DFT results

Task: estimate the rSCAN result for Hf2Zr6ON (space group Fm-3m).
Answer: DOS within ~0.2 eV of EF 0.772 states/eV per atom

Q: What does HSEsol+SOC give for Cd4Sb2Se (space group I4/mmm, no. 139) (on the lattice of Cd4Sb2S)?
A: The DOS within ~0.2 eV of EF is 0.312 states/eV per atom.

Q: What does LDA give for TiZrVTe6 (space group Cm, no. 8)?
A: The DOS within ~0.2 eV of EF is 0.710 states/eV per atom, the spin polarization near the Fermi level is 50.13 % and the largest single-site spin moment (m_max) is 1.240 μB.

Q: What does r2SCAN give for PdPt5 (space group C2/m, no. 12)?
A: The DOS within ~0.2 eV of EF is 1.694 states/eV per atom.

Task: estimate the MS2 result for Ti6NiS2 (space group P-62m, no. 189).
Answer: DOS within ~0.2 eV of EF 0.510 states/eV per atom

Task: estimate the MS0 result for La2AsTe (space group P63/mmc, no. 194).
Answer: DOS within ~0.2 eV of EF 0.500 states/eV per atom

Q: What does LAK give for Sr2FeCrSe6 (space group Fm-3m, no. 225) (at 4 GPa)?
A: The DOS within ~0.2 eV of EF is 0.520 states/eV per atom, the spin polarization near the Fermi level is 30.26 % and the largest single-site spin moment (m_max) is 3.333 μB.

Task: estimate the LDA result for BaAuGa2 (space group Cmcm, no. 63).
Answer: DOS within ~0.2 eV of EF 0.417 states/eV per atom

Q: What does r2SCAN give for CrIr3 (space group Pm-3m, no. 221)?
A: The DOS within ~0.2 eV of EF is 0.664 states/eV per atom, the average vF is 6.115 10⁵ m/s, the spin polarization near the Fermi level is 41.09 % and the largest single-site spin moment (m_max) is 2.389 μB.

Task: estimate the TM result for MoSi (space group P213).
Answer: DOS within ~0.2 eV of EF 0.667 states/eV per atom

Q: What does TPSS give for Ba2ScAuSe6 (space group Fm-3m)?
A: The DOS within ~0.2 eV of EF is 0.634 states/eV per atom.

Task: estimate the PBEsol result for HfTiRh6 (space group P4/mmm, no. 123).
Answer: DOS within ~0.2 eV of EF 0.915 states/eV per atom